DFT results

Au2TiSi (P4/nmm); DFT-r2SCAN; net spin moment 0.00 Bohr magnetons per atom
MnGa intermetallic (I4₁/amd); DFT-r2SCAN; net spin moment 1.55 Bohr magnetons per atom
lanthanum titanium arsenide LaTiAs₂ (P4/nmm); r2SCAN+rVV10; net spin moment 0.00 Bohr magnetons per atom
NiTi2Te5 (P-3m1); r2SCAN+rVV10; net spin moment 0.01 Bohr magnetons per atom
zinc platinum oxide ZnPtO₂ (P3m1); DFT-r2SCAN (remark: the magnetic order is undecided); net spin moment 0.01 Bohr magnetons per atom
barium ruthenium zinc antimonide Ba₂Ru₂ZnSb₄ (P4̄2₁m); DFT-r2SCAN; net spin moment 0.00 Bohr magnetons per atom
Ce₆Fe₂Ga intermetallic (Immm); DFT-r2SCAN; net spin moment 0.00 Bohr magnetons per atom
palladium gallium fluoride PdGaF₇ (Imma); r2SCAN+rVV10; net spin moment 0.00 Bohr magnetons per atom